Computed values

Crystal; Case; Functional; Remark; Initial-state O 1s binding energy relative to the average for oxygen in the defect-free film [eV]; O 1s binding energy shift in the initial-state approximation, relative to the same atom without the defect [eV]
amorphous mixed oxide of indium, gallium and zinc in the atomic proportions 4:2:3; "O atom (bonded to 4 Zn; 2.54 Å from the defect) at interstitial H (charge -1; as H on metal; nearest metals In at 1.8 Å, Zn at 2.3 Å, In at 2.8 Å, Zn at 3.0 Å and Zn at 3.1 Å)"; r²SCAN; "not checked against measurements; a learned potential made the glass; usually not the lowest form at this charge; without the cell's charged background, about 0.2 eV higher per unit of positive charge; with the core hole its sign may differ"; -0.35; 0.03
amorphous phase of InGaZnO4 (3 K/ps quench); "O atom (bonded to 1 In, 1 Ga and 2 Zn; 3.17 Å from the defect) at interstitial H (charge -1; as a hydroxyl; nearest metals Ga at 2.4 Å, Zn at 2.5 Å, Zn at 2.9 Å, Zn at 2.9 Å and Ga at 3.1 Å)"; r²SCAN; "not checked against measurements; a learned potential made the glass; metals trap two of the electrons, and in HSE06 such forms are almost never as stable as charge +1; without the cell's charged background, about 0.2 eV higher per unit of positive charge; with the core hole its sign may differ"; -0.15; -0.42
amorphous In-Ga-Zn oxide (In:Ga:Zn = 1:3:2); "O atom (bonded to 2 Ga and 1 Zn; 2.97 Å from the defect) at an O vacancy (charge 0; the missing O was bonded to 3 Ga; nearest metals Ga at 1.4 Å, Ga at 1.7 Å, Ga at 1.9 Å, Zn at 3.5 Å and Zn at 3.5 Å)"; r²SCAN; "not checked against measurements; a learned potential made the glass; with the core hole its sign may differ"; -0.12; -0.26
amorphous mixed oxide of indium, gallium and zinc in the atomic proportions 2:1:1; "O atom (bonded to 2 In and 1 Ga; 3.79 Å from the defect) at an O vacancy holding one H (charge +1; as H on metal; the missing O was bonded to 4 In; nearest metals In at 2.0 Å, In at 2.3 Å, In at 2.5 Å, In at 2.7 Å and In at 3.6 Å)"; r²SCAN; "not checked against measurements; a learned potential made the glass; without the cell's charged background, about 0.2 eV higher per unit of positive charge; with the core hole its sign may differ"; -0.02; 0.29
amorphous mixed oxide of indium, gallium and zinc in the atomic proportions 1:1:4; "O atom (bonded to 2 Ga and 1 Zn; 3.65 Å from the defect) at interstitial H (charge -1; as H on metal; nearest metals Ga at 1.5 Å, In at 2.3 Å, Zn at 2.5 Å, Zn at 2.5 Å and Zn at 3.1 Å)"; r²SCAN; "not checked against measurements; a learned potential made the glass; usually not the lowest form at this charge; includes a lasting rearrangement of the glass; without the cell's charged background, about 0.2 eV higher per unit of positive charge; with the core hole its sign may differ"; 0.34; -0.08
amorphous mixed oxide of indium, gallium and zinc in the atomic proportions 1:1:2; "O atom (bonded to 1 In, 1 Ga and 1 Zn; 3.41 Å from the defect) at an O vacancy (charge +2; the missing O was bonded to 2 In and 2 Zn; nearest metals In at 2.0 Å, Zn at 2.4 Å, In at 2.5 Å, Zn at 3.2 Å and Zn at 3.3 Å)"; r²SCAN; "not checked against measurements; a learned potential made the glass; includes a lasting rearrangement of the glass; without the cell's charged background, about 0.2 eV higher per unit of positive charge; with the core hole its sign may differ"; -0.20; 0.18
non-crystalline In-Zn oxide of metal composition In:Zn = 1:3; "O atom (bonded to 1 In and 4 Zn; 2.94 Å from the defect) at an O vacancy (charge 0; the missing O was bonded to 2 In and 2 Zn; nearest metals Zn at 1.5 Å, In at 1.9 Å, In at 2.4 Å, Zn at 2.6 Å and Zn at 3.0 Å)"; r²SCAN; "not checked against measurements; a learned potential made the glass; it may ionize in a larger cell; includes a lasting rearrangement of the glass; with the core hole its sign may differ"; -0.08; -0.17
amorphous In-Ga-Zn oxide (In:Ga:Zn = 2:1:2); "O atom (bonded to 1 In and 3 Zn; 3.81 Å from the defect) at interstitial H (charge +1; as a hydroxyl; nearest metals In at 2.5 Å, In at 2.7 Å, In at 2.8 Å, Zn at 2.8 Å and In at 2.9 Å)"; r²SCAN; "not checked against measurements; a learned potential made the glass; includes a lasting rearrangement of the glass; without the cell's charged background, about 0.2 eV higher per unit of positive charge; with the core hole its sign may differ"; -0.01; 0.17
non-crystalline In-Ga oxide of metal composition In:Ga = 2:1; "O atom (bonded to 3 In and 1 Ga; 2.74 Å from the defect) at interstitial H (charge -1; as H on metal; nearest metals In at 1.8 Å, In at 2.2 Å, In at 2.5 Å, In at 3.0 Å and In at 3.2 Å)"; r²SCAN; "not checked against measurements; a learned potential made the glass; usually not the lowest form at this charge; includes a lasting rearrangement of the glass; without the cell's charged background, about 0.2 eV higher per unit of positive charge; with the core hole its sign may differ"; -0.04; -0.02
amorphous mixed oxide of indium, gallium and zinc in the atomic proportions 2:1:3; "O atom (bonded to 1 In and 3 Zn; 3.21 Å from the defect) at interstitial H (charge -1; as a hydroxyl; nearest metals Zn at 2.5 Å, Zn at 2.6 Å, In at 2.7 Å, In at 2.9 Å and Zn at 2.9 Å)"; r²SCAN; "not checked against measurements; a learned potential made the glass; it may ionize in a larger cell; metals trap two of the electrons, and in HSE06 such forms are almost never as stable as charge +1; without the cell's charged background, about 0.2 eV higher per unit of positive charge; with the core hole its sign may differ"; -0.72; 0.00
amorphous mixed oxide of indium, gallium and zinc in the atomic proportions 4:1:1; "O atom (bonded to 3 In and 1 Ga; 3.38 Å from the defect) at an O vacancy holding two H (charge 0; as two H on metals; the missing O was bonded to 3 In and 1 Zn; nearest metals In at 2.1 Å, In at 2.1 Å, In at 2.1 Å, In at 3.3 Å and In at 3.8 Å)"; r²SCAN; "not checked against measurements; a learned potential made the glass; includes a lasting rearrangement of the glass; with the core hole its sign may differ"; -0.12; -0.05
amorphous mixed oxide of indium, gallium and zinc in the atomic proportions 1:3:6; "O atom (bonded to 2 Ga and 1 Zn; 3.90 Å from the defect) at an O vacancy (charge 0; the missing O was bonded to 2 Ga and 1 Zn; nearest metals Ga at 1.3 Å, Ga at 1.7 Å, Zn at 2.3 Å, Ga at 3.1 Å and Zn at 3.1 Å)"; r²SCAN; "not checked against measurements; a learned potential made the glass; with the core hole its sign may differ"; 0.35; 0.02